{"formula": "orthorhombic potassium aurate(III)", "sg": "Pmmm", "case": "(100) slab", "xc": "r²SCAN", "surface energy [J/m²]": 0.3}
{"formula": "rhombohedral LiFe₂Rh₃O₈ (0001) surface", "sg": "R3̄m", "xc": "r2SCAN+U", "surface energy [J/m²]": 1.0}
{"formula": "monoclinic CaNi₂O₄ (122̄) surface", "sg": "P2₁/m", "xc": "r²SCAN", "ionization potential [eV]": 4.4}
{"formula": "P4Se5", "sg": "Pna21", "xc": "HSE06+D3", "energy of formation [eV per atom]": 0.0}